Computed values

When the (101) Mg5La4Y surface in P4/mmm (film thickness 11.4 Å) is calculated with BLYP (remark: doubtful: it includes the strain energy of another functional's geometry), the specific surface energy is 0.8 J/m².

When the (110) BaCaZn surface in P4/nmm (film thickness 8.1 Å) is calculated with PET-OMat-S (machine-learned potential), the specific surface energy is 0.3 J/m².

We ran HSE06 on SnGe3Te4 in R3m and found that its calculated maximum gap around the Fermi energy is 0.334 eV and its calculated E_gap (HOMO-LUMO) is 0.334 eV.

When the (010) surface of orthorhombic MnNiGe in Pnma (5.4 Å film) is calculated with r²SCAN, the WF is 4.6 eV.

We ran HSE06 on Se_O in RbAgO2 in C2/c (site fraction 1/16) and found that its calculated maximum gap around the Fermi energy is 2.491 eV and its calculated E_gap (HOMO-LUMO) is 2.491 eV.

When Nb_Ti in L21 TiCu2Al (site fraction 1/8) is calculated with WC (remark: doubtful: it includes the strain energy of another functional's geometry), the substitution energy E_sub is 0.9 eV.

When the (110) BaSr2Zn surface in P4/mmm (film thickness 5.6 Å) is calculated with r²SCAN, the mean nearest-neighbor separation is 3.471 angstrom, the slab thickness between the outermost nuclei is 3.282 angstrom and the minimum interatomic distance is 3.181 angstrom.

We ran PBEsol on YPdBi2 in P4/nmm and found that its atomic volume is 24 Å3/atom.

When Y_Zr in ferroelectric orthorhombic zirconia (site fraction 1/8) is calculated with PBEsol, the total spin moment ms of the cell is 0.983 μB and the largest on-site spin moment is 0.133 μB.

We ran PBEsol on V_Au^× (4-fold site) in Sr2Au3Al4Sb in P-4m2 (30-atom supercell) and found that its mean density of states in a window of roughly ±0.4 eV centred on EF is 0.390 states/eV per atom.

We ran r²SCAN on Ca3Y3P3TeS2 in Cm and found that its B0 is 65 GPa.

We ran r²SCAN on the (11-20) surface of AuCu5Sn6 in P-31m (7.2 Å film) and found that its mean density of states in a window of roughly ±0.2 eV centred on EF is 0.520 states/eV per atom.

When Cu2GeSeTe2 in Imm2 is calculated with PET-OMat-S (machine-learned potential), the atomic volume is 26 Å3/atom.

We ran BEEF-vdW on Au7Cu2 in P-62m (remark: doubtful: it includes the strain energy of another functional's geometry) and found that its heat of formation is 0.0 eV atom⁻¹.

When the (110) surface of Fe5CoPt4 in Pmmm (6.5 Å film) is calculated with HSE06, the calculated band gap is 0.0 eV.

We ran GAM on the (100) LaCuIn3 surface in I4mm (film thickness 4.5 Å) (remark: doubtful: it includes the strain energy of another functional's geometry) and found that its specific surface energy is 0.7 J/m².

We ran r²SCAN on Ga substituting for Al (site 1 of 3) in Y2Au3Al4Sn in C222 (1 in 12) and found that its substitution energy E_sub is 0.4 eV.

We ran r²SCAN on an ultrathin sheet of PtPd3Se8 in C2/m (2L) and found that its calculated band gap is 0.0 eV.

We ran r²SCAN on InBi2 in P6/mmm (remark: doubtful) and found that its mean density of states in a window of roughly ±0.4 eV centred on EF is 0.528 states/eV per atom.

When CaBi in P63/mmc is calculated with r²SCAN, the lattice parameter along the a axis is 4.896 angstrom, the c is 6.706 angstrom, the D_calc is 5.942 g/cm3, the mean nearest-neighbor separation is 3.286 angstrom and the minimum interatomic distance is 3.286 angstrom.

We ran PBEsol on CaCoMnGe2 in I-4m2 and found that its stiffness matrix element C13 is 75.87 GPa, its stiffness matrix element C33 is 161.8 GPa, its stiffness matrix element C44 is 62.53 GPa, its largest on-site spin moment is 2.394 μB, its Hill-averaged Poisson ratio is 0.264 and its longitudinal wave velocity of the polycrystalline aggregate is 5.327 km/s.

We ran optB88-vdW on the (10-10) surface of Ca3PdIn3Ge2 in P-62m (6.3 Å film) and found that its mean density of states in a window of roughly ±0.2 eV centred on EF is 0.935 states/eV per atom.

We ran r²SCAN on an ultrathin sheet of HfSn2S3Se3 (remark: doubtful) and found that its CBM depth below vacuum is 5.5 eV.

When V_I^× in matlockite-type BaFI in P4/nmm (24-atom supercell) is calculated with PBEsol (remark: doubtful), the total spin moment ms of the cell is 1 μB.